3C-SiC, boron atom occupying a silicon lattice site, 3C phase, net charge 0, total spin 1/2, approximate point group C3v; r2SCAN on HSE06 geometries; net spin on all the B atoms 0.02 electrons; net spin on all the C atoms 0.93 electrons; net spin on all the Si atoms 0.05 electrons